Crystal  Space group  System  Method  Result
Ca2ScNbO6  I4/m  -  SevenNet-l3i5 (machine-learned potential)  lowest q = 0 optical phonon frequency ν_opt (minus sign if imaginary) -155.7 1/cm
Sb2Se2Te  -  two-dimensional crystal, +0.75% in-plane uniaxial strain perpendicular to the shortest lattice vector  HSE06@PBE  ionization potential 5.73 eV